Computed values

When a freestanding Hf0.5Zr0.5O2 membrane with (100) faces and 8 cation layers, derived from the tetragonal P42/nmc polymorph (indexing cell: 3.6 × 3.6 × 5.2 Å, cation order: alternating Hf/Zr planes, H2O coverage: 5 per 37 Å² cell on each face) is calculated with PBEsol on r2SCAN+rVV10 geometries (remark: not checked against measurements; it may have no barrier to the lower form; some molecules are loosely bound and turn easily; sensitive to the arrangement of H; only metastable), the magnitude of the difference between its faces' vacuum levels is 0.02 eV.